bare Ir(111), N atom (bonded to 2 C, and to Ir of the surface) of intact adsorbed pyridine, coverage 0.98 per nm²; RPBE ΔSCF on r²SCAN+rVV10 geometries (remark: not checked against measurements); core-level N 1s binding-energy shift (relative to N bonded to 2 C in gaseous pyridine, after adding the adsorbate-free surface's work function): -1.36 eV